Calculated properties

| Crystal | Case | Method | Remark | Result |
|---|---|---|---|---|
| As₂Se₃ in non-crystalline form | reaction As-Se + HCl → As-Cl + H-Se of one molecule with one As-Se bond, at the bond with the lowest transition state found | r2SCAN on r2SCAN+rVV10 geometries | barely checked against measurements; a learned potential made the glass; probably about 0.2 eV too low, to judge by coupled cluster on molecules; the attacked bond doesn't fully break | activation barrier (from the molecule's lowest state beside the bond) 0.67 eV |
| Si(100)-(2×1) slab fully H-capped at the dimers, one H per dimer atom | etch step F2(g) → 2 F (together on a further Si), with the surface's Si-Si and Si-H parted, and Si-H formed (the first reaction of F2 near the Si-Si dimer bond of (*Si)2(*SiH)SiF), 1.18 nm² cell | rev-vdW-DF2//r2SCAN+rVV10 | r2SCAN+rVV10 missed its lab check on barriers; another bond may react more easily; the saddle may be that of another motion | activation barrier (from the adsorbed state) 0.00 eV; transition-state energy (relative to the separated reactants) -0.12 eV; overall barrier (largest rise from any state to a later one) 0.00 eV |
| hydroxylated monoclinic-phase ZrO₂(-111) at 2.3 terminal OH, 2.3 bridging OH and 2.3 H₂O per nm² | reaction O-H* + Si2Cl6 → O-Si(SiCl3)Cl2* + HCl (first ligand exchange; SiCl3 = trichlorosilyl), 1.33 nm² cell | r2SCAN+rVV10 | this method missed its lab check on barriers; a higher saddle may lie on the way; other bonds change too; the saddle covers only a later part of the step | activation barrier (from the start of the path) 0.33 eV; transition-state energy (relative to the separated reactants) -1.29 eV; overall barrier (largest rise from any state to a later one, desorption included) 0.86 eV |
| OH-terminated α-cristobalite SiO₂(101) with 4.9 OH nm⁻² as single silanols | reaction O-H* + BEt3 → O-BEt2* + C2H6 (first ligand exchange), 1.63 nm² cell | r2SCAN+rVV10 | this method missed its lab check on barriers | activation barrier (from the adsorbed state) 0.97 eV; transition-state energy (relative to the separated reactants) 0.40 eV; reverse barrier (from the adsorbed products) 2.32 eV; overall barrier (largest rise from any state to a later one, desorption included) 0.97 eV |
| (2×2)-reconstructed GaAs(100) surface with singly H-capped As dimers | etch step *Ga + *AsH + HF(g) + HF(g) → *Ga-F + *AsH-H + HF(g) (HF splitting its H-F bond over Ga and AsH, with a second HF as the proton's relay), 1.28 nm² cell | r2SCAN+rVV10 | not checked against measurements | activation barrier (from the adsorbed state) 1.03 eV; transition-state energy (relative to the separated reactants) 0.15 eV; reverse barrier (from an intermediate) 1.03 eV |
| bare a-Al₂O₃ slab | ligand transfer O* + COCl2 → O-COCl* + Cl*, which hands Cl to a top Al atom (originally bonded to 3 O), 1.11 nm² cell | RPBE//r2SCAN+rVV10 | not checked against measurements; a higher saddle may lie on the way; one patch of a glass that a learned potential made; the ligand ends on another atom; the saddle covers only a later part of the step | activation barrier (from the adsorbed state) 0.64 eV; transition-state energy (relative to the separated reactants) 0.15 eV |
| bare (110)-oriented In₀.₅Ga₀.₅As substrate | etch step *AsH + HBr(g) → Br (on 1 In) + *AsH-H (HBr splitting its H-Br bond; once the site has reacted with 1 HBr), 1.46 nm² cell | rev-vdW-DF2//r2SCAN+rVV10 | not checked against measurements; a barrierless path may exist; a lower path may exist; the alloy is an ordered stand-in | activation barrier (from the adsorbed state) 0.73 eV; transition-state energy (relative to the separated reactants) 0.07 eV; reverse barrier 0.57 eV |
| β-Si₃N₄(0001) slab with 6.0 NH₂ and 6.0 NH surface sites per nm² | reaction N-H* + Si(NCO)4 → N-Si(NCO)3* + HNCO (first ligand exchange), 1.50 nm² cell | r2SCAN+rVV10 | this method missed its lab check on barriers | activation barrier (from the adsorbed state) 0.24 eV; transition-state energy (relative to the separated reactants) -0.45 eV; reverse barrier (from the adsorbed products) 0.60 eV; overall barrier (largest rise from any state to a later one, desorption included) 0.53 eV |
| H-ended Ge(111), one H bonded to each top-layer Ge atom | reaction Ge-H* + Si2Cl6 → Ge-Si(SiCl3)Cl2* + HCl (ligand exchange on a hydrogen-ended surface; SiCl3 = trichlorosilyl), 1.25 nm² cell | rev-vdW-DF2//r2SCAN+rVV10 | not checked against measurements | activation barrier (from the adsorbed state) 1.90 eV; transition-state energy (relative to the separated reactants) 1.58 eV; reverse barrier (from the adsorbed products) 1.47 eV; overall barrier (largest rise from any state to a later one, desorption included) 1.90 eV |
| otherwise clean InAs(110) surface | reaction SH* → S* + H* (decomposition of an adsorbed fragment; the group's H moves to a surface As atom that is three or more bonds from its site, and its S atom bonds to a surface In atom that is two bonds from its site) at two bonded surface atoms (In-SH and As-H), 1.57 nm² cell | RPBE//r2SCAN+rVV10 | r2SCAN+rVV10 missed its lab check on barriers | activation barrier 0.95 eV; reverse barrier (from an intermediate) 0.02 eV |
| amorphous SnO2 | reaction Sn-O + CH3OH → Sn-OCH3 + H-O of one molecule with one Sn-O bond, at the bond with the lowest transition state found | rev-vdW-DF2 on r2SCAN+rVV10 geometries | barely checked against measurements; a learned potential made the glass; probably about 0.2 eV too low, to judge by coupled cluster on molecules; the search is unsure in glasses with a metal; the molecule may have easier ways to react; the attacked bond doesn't fully break; includes the molecule's move from another atom, where it may react more easily | activation barrier (from the molecule's lowest state beside the bond) 0.45 eV |
| amorphous Ta₂O₅ surface with an OH density of 4.7 nm⁻² | reaction O-H* + O-AlEt2* → (O)2AlEt* + C2H6 (later ligand exchange; following O-H* + AlEt3 → O-AlEt2* + C2H6; the grafted Al is bonded to one O and one OH of the surface), 1.27 nm² cell | rev-vdW-DF2//r2SCAN+rVV10 | r2SCAN+rVV10 missed its lab check on barriers; one patch of a glass that a learned potential made | activation barrier 0.96 eV; reverse barrier (from the adsorbed products) 1.63 eV |
| otherwise clean GaSb(110) surface | reaction Cl* + H* → HCl(g) (recombinative desorption) at two bonded surface atoms (Ga-Cl and Sb-H), 1.58 nm² cell | RPBE//r2SCAN+rVV10 | r2SCAN+rVV10 missed its lab check on barriers | activation barrier 1.12 eV; reverse barrier (from the adsorbed products) 0.44 eV |
| MgSiO₃ in non-crystalline form | reaction Mg-O + H2 → Mg-H + H-O of one molecule with one Mg-O bond, at one 2.02 Å bond picked for a low product, with the attacked Mg bonded to 5 O, and the leaving O to 1 Si and 2 Mg at angles of 91° and 137° to the bond | PBE0-D3(BJ) on r2SCAN+rVV10 geometries | barely checked against measurements; a learned potential made the glass; other bonds change too; probably about 0.2 eV too low, to judge by coupled cluster on molecules; the search is unsure in glasses with a metal | activation barrier (from the molecule's lowest state beside the bond) 2.21 eV |
| clean (10-10) AlN | reaction PH3(g) → PH2* + H* (dissociative adsorption; PH2 goes to the Al atom and H to the N atom) at two top atoms that face each other across a trough (bare Al and bare N), 1.23 nm² cell | RPBE//r2SCAN+rVV10 | r2SCAN+rVV10 missed its lab check on barriers | activation barrier (from the adsorbed state) 0.32 eV; transition-state energy (relative to the separated reactants) -0.27 eV; reverse barrier 1.04 eV |
| otherwise clean Si(001)-2×1 with one C atom occupying the closest equivalent top site that is not bonded to the site | reaction PH2* → PH* + H* (decomposition of an adsorbed fragment; the group's H moves to a surface Si atom that is two bonds from its site) at the two atoms of one dimer (Si-PH2 and Si-H), 2.36 nm² cell | RPBE//r2SCAN+rVV10 | r2SCAN+rVV10 missed its lab check on barriers; a bare dimer is flat rather than buckled in some state | activation barrier 1.07 eV; reverse barrier 0.68 eV |
| 2×1-reconstructed Si₀.₅Ge₀.₅(100) surface, one Cl per dimer atom | etch step (*Ge)2(*GeCl)SiCl + Cl(g) → (*Ge)(*GeCl)SiCl2 + *Ge• (Cl• breaking the Si-Ge back bond, from the Si side), at a site where one Si atom starts bonded to Cl at 2.04, Ge at 2.38, Ge at 2.39, Ge at 2.46 Å, 1.22 nm² cell | HSE06-D3(BJ)//r2SCAN+rVV10 | this method missed its lab check on barriers; one random arrangement of the alloy; semilocal DFT tends to lower or remove radicals' barriers; the saddle may be that of another motion | activation barrier (from the adsorbed state) 0.02 eV |
| a-Si:H with C_H = 10 at.% (simulation cell: H₁₂Si₁₀₈) | reaction Si-Si + HCl → Si-Cl + H-Si of one molecule with one Si-Si bond, at one 2.33 Å bond picked for a low transition state, with the attacked Si bonded to 4 Si, and the leaving Si to 4 Si at angles of 89°, 111° and 134° to the bond | r2SCAN on r2SCAN+rVV10 geometries | barely checked against measurements; a learned potential made the glass; other bonds change too; probably about 0.2 eV too low, to judge by coupled cluster on molecules | activation barrier (from the molecule's lowest state beside the bond) 0.61 eV |
| hexagonal (wurtzite) ZnO(0001), hydroxylated with 5.6 bridging OH per nm² | reaction O-H* + O-ZnMe* → (O)2Zn* + CH4 (later ligand exchange; following O-H* + ZnMe2 → O-ZnMe* + CH4; the grafted Zn is bonded to one O and one OH of the surface), 1.08 nm² cell | r2SCAN+rVV10 | this method missed its lab check on barriers; may be largely strain; the polar slab has an unscreened field | activation barrier 1.51 eV; reverse barrier (from the adsorbed products) 0.69 eV |
| m-HfO₂(-111), clean surface | etch step *OH + *OH → *O + H2O(g) (H2O forming from OH and a neighbouring OH; once the site has reacted with 2 HF), 1.31 nm² cell | HSE06-D3(BJ)//r2SCAN+rVV10 | not checked against measurements; a higher saddle may lie on the way; the initial surface may have a lower form; the reference surface relaxed to a lower form; the saddle covers only a later part of the step | activation barrier 1.73 eV |
| otherwise clean GaP(110) | reaction AsH2C(CH3)3(g) + Cl* → AsHC(CH3)3* + HCl(g) (exchange with a surface group; the molecule's H atom bonds to the surface group's Cl atom, and the rest of the molecule stays on the surface) at a surface Ga atom, a neighbouring P bears H, 1.25 nm² cell | rev-vdW-DF2//r2SCAN+rVV10 | not checked against measurements; no saddle was found | activation barrier (from the adsorbed state) 1.69 eV |